## bare Ir(111), C atom (bonded to 3 H and C; one of 2 alike) of intact adsorbed iPrOH, coverage 0.98 per nm²
r²SCAN ΔSCF on r²SCAN+rVV10 geometries results
C 1s binding energy (referenced to the Fermi level, calibrated to one measured line): 284.36 eV

## am-SiO2 with a surface OH concentration of 4.1 per nm², C atom (in C2H4; bonded to 2 H and C, and to Si of the surface) of reacted C2H4 (inserted into a surface Si-O bond), 0.69 nm⁻² coverage
PBEsol ΔSCF on r²SCAN+rVV10 geometries results
remark: its lab check passed, but had no case like this; one small patch, and a learned potential made the glass; the surface is metastable, as it has a lower form; other products may be lower
C 1s BE (vs. E_vac of the adsorbate-free surface, one-point calibration to experiment): 290.45 eV

## clean monoclinic HfO2(001) surface, C atom (in C2H5S; bonded to 2 H, C and S) of reacted EtSH (split into C2H5S (on Hf) and H (on O)), 0.95 nm⁻² coverage
PBEsol ΔSCF on r²SCAN+rVV10 geometries results
remark: its lab check passed, but had no case like this; the surface is metastable, as it has a lower form; other products may be lower
C 1s BE (vs. E_vac of the adsorbate-free surface, one-point calibration to experiment): 290.41 eV

## Ru(0001), with a quarter layer of O in hcp hollows (2×2), C atom (bonded to H and 2 N; C-N 1.32 to 1.33 Å) of intact adsorbed 1,2,4-triazole, coverage 0.99 per nm²
r²SCAN ΔSCF on r²SCAN+rVV10 geometries results
remark: its lab check passed, but had no case like this
C 1s binding energy (referenced to the Fermi level, calibrated to one measured line): 286.12 eV

## pristine α-Al2O3(0001), C atom (in CH3; bonded to 3 H, and to Al of the surface) of reacted AlMe2(OiPr) (split into C4H10AlO (on Al and O) and CH3 (on Al)), 0.73 nm⁻² coverage
PBEsol ΔSCF on r²SCAN+rVV10 geometries results
remark: its lab check passed, but had no case like this; other products may be lower
C 1s BE (vs. E_vac of the adsorbate-free surface, one-point calibration to experiment): 288.94 eV

## bare CoSi2(111), ending in a Si-Co-Si trilayer, C atom (bonded to O and Co) of intact adsorbed CoCp(CO)2, coverage 0.91 per nm²
PBEsol ΔSCF on r²SCAN+rVV10 geometries results
remark: its lab check passed, but had no case like this; partly dissociated, with a bond stretched by over 18%
C 1s binding energy (referenced to the Fermi level, calibrated to one measured line): 286.57 eV

## bare a-InGaZnO4 surface, C atom (in C9H17N2Zr; bonded to 3 H and N; one of 4 alike) of reacted ZrCp(NMe2)3 (split into C9H17N2Zr (on O and Zn) and C2H6N (on Ga)), 0.86 nm⁻² coverage
HSE06 ΔSCF on r²SCAN+rVV10 geometries results
remark: its lab check passed, but had no case like this; one small patch, and a learned potential made the glass; other products may be lower
C 1s BE (vs. E_vac of the adsorbate-free surface, one-point calibration to experiment): 291.72 eV

## adsorbate-free Mo(110), C atom (bonded to 3 H and Pt) of intact adsorbed Pt(MeCp)Me3, 0.89 nm⁻² coverage
PBEsol ΔSCF on r²SCAN+rVV10 geometries results
remark: its lab check passed, but had no case like this; partly dissociated, with a bond stretched by over 18%
C 1s binding energy (referenced to the Fermi level, calibrated to one measured line): 283.50 eV